{"formula": "Ba2CoAgN", "sg": "P4/mmm", "case": "iron dopant on a cobalt site, 1 out of 6", "xc": "HSE06", "remark": "doubtful", "total spin magnetic moment of the cell [Bohr magnetons]": 3.351, "largest local magnetic moment (spin contribution) [Bohr magnetons]": 2.841}
{"formula": "wurtzite magnesium telluride", "case": "palladium dopant on a magnesium site, 1 out of 36", "xc": "SCAN+rVV10", "total spin magnetic moment of the cell [Bohr magnetons]": 2, "largest local magnetic moment (spin contribution) [Bohr magnetons]": 0.779}